Simulation summary

Formula	Symmetry	System	Method	Remark	Result
wurtzite BeO	P63mc	interstitial H, charge +1, no free-carrier scattering, 1e20 defects/cm³	HSE06 (partly with r2SCAN force constants) + T-matrix and Boltzmann transport	the same calculation in r2SCAN missed its lab check on dopants that give free carriers; the defect's scattering is probably a little low; rough, as an atom is too loosely held to be harmonic	average phonon-defect scattering rate at 3 THz due to force-constant changes only 7.7 ns⁻¹; average phonon-defect scattering rate at 4 THz due to force-constant changes only 48 ns⁻¹; average phonon-defect scattering rate at 6 THz due to force-constant changes only 250 ns⁻¹; average phonon-defect scattering rate at 8 THz due to force-constant changes only 110 ns⁻¹; average phonon-defect scattering rate at 12 THz due to force-constant changes only 82 ns⁻¹; average phonon-defect scattering rate at 16 THz due to force-constant changes only 120 ns⁻¹
OH-covered Cu2O(100) (5.6 bridging OH per nm²), a model for native Cu oxide	-	reaction O-H* + MoCp2H2 → O-MoH2(C5H5)* + CpH (with that O pulled off the surface; MoCp2H2 = bis(cyclopentadienyl)dihydridomolybdenum), 1.43 nm² cell, gas at 10 Pa	transition-state theory on r2SCAN+rVV10	this method missed its lab check on sticking probabilities; with estimated vibrations	Arrhenius activation energy of the reaction from the adsorbed state at 250 °C 1.75 eV; log10 A (s⁻¹), reaction from the adsorbed state, 250 °C 12.1; log10 of the surface reaction rate constant relative to the adsorbed state, k in s⁻¹, T = 250 °C -4.8; log10 of the reactive uptake coefficient at 250 °C -12.6
Si substituting for Ti at the coincidence interface of C54 TiSi2(001) with Ti-terminated TiN(111)	-	one antisite atom per 1.38 nm², matched at 7:19 surface cells, rotated by 4.2°, TiN strained by -3.1% and -3.6%, with a the shortest axis and c the longest	r²SCAN	not checked against measurements; an idealized interface, with no sites tried inside the TiN; the host has moments that may be an artifact; the interface was relaxed in a higher electronic state; the conductor would break within itself first	antisite free-surface segregation energy, TiSi2 fracture surface vs bulk TiSi2 substitutional site (negative if favourable) -3.99 eV
rearranged form of fluorinated rutile TiO2(110), with terminal F and bridging F, after replacing 5.2 O per nm² by 2 F each	-	reaction O(surface) + F2(g) → 2 F(surface) + 1/2 O2(g), 1.15 nm² cell	RPBE//r2SCAN+rVV10	not checked against measurements; a rebuilt layer, which a real surface needn't reach; sensitive to the slab's thickness	integral reaction energy at this coverage, averaged from zero coverage -3.86 eV